Simulation summary

We ran r²SCAN on a mercury-for-silver substitution in Au6Ag2Zn3 [C2/m] (1/6 substitution) and found that its mean density of states in a window of roughly ±0.4 eV centred on E_F is 0.238 states/eV per atom. We ran r²SCAN on Y2Mn3FeGe4 [C222] and found that its mean density of states in a window of roughly ±0.4 eV centred on E_F is 0.572 states/eV per atom, its spin polarization near E_F is 3.95 % and its largest local magnetic moment (spin contribution) is 2.750 Bohr magnetons. We ran HSE06 on TiCu2Sb [P4/mmm] and found that its mean density of states in a window of roughly ±0.4 eV centred on E_F is 0.350 states/eV per atom. When a neutral missing silicon atom in PtGaSi [P4/nmm] (24-atom simulation cell) is calculated with HSE06, the mean density of states in a window of roughly ±0.4 eV centred on E_F is 0.328 states/eV per atom. When VNiGa [I4mm] is calculated with PBEsol, the mean density of states in a window of roughly ±0.4 eV centred on E_F is 0.753 states/eV per atom. When Hf4Zr3Ti [Pmn21] is calculated with r²SCAN, the mean density of states in a window of roughly ±0.4 eV centred on E_F is 0.952 states/eV per atom. When a ruthenium-for-rhenium substitution in KReBr6 [R-3] (1/4 substitution) is calculated with r2SCAN+SOC (remark: doubtful), the mean density of states in a window of roughly ±0.4 eV centred on E_F is 0.440 states/eV per atom, the total magnetic moment per cell is 8.593 Bohr magnetons and the largest local magnetic moment (spin contribution) is 1.928 Bohr magnetons. We ran r²SCAN on a barium-for-strontium substitution in SrAuAg [Pnma] (1/8 substitution) and found that its mean density of states in a window of roughly ±0.4 eV centred on E_F is 0.322 states/eV per atom. When Sc5SnTe5 [C2/m] is calculated with HSE06, the mean density of states in a window of roughly ±0.4 eV centred on E_F is 0.241 states/eV per atom. We ran r2SCAN+rVV10 on a neutral missing nitrogen atom (next to 6 Cr) in Mo3Cr2N5 [P-6m2] (40-atom simulation cell) and found that its mean density of states in a window of roughly ±0.4 eV centred on E_F is 0.580 states/eV per atom. We ran r²SCAN on Mn substituting for Pd in NbPd2 [Immm] (10% Mn) and found that its mean density of states in a window of roughly ±0.4 eV centred on E_F is 0.634 states/eV per atom, its spin polarization near E_F is -7.51 %, its total magnetic moment per cell is 3.976 Bohr magnetons and its largest local magnetic moment (spin contribution) is 3.994 Bohr magnetons. We ran LAK on Sn3Si3C2 [Pmm2] and found that its mean density of states in a window of roughly ±0.4 eV centred on E_F is 0.122 states/eV per atom.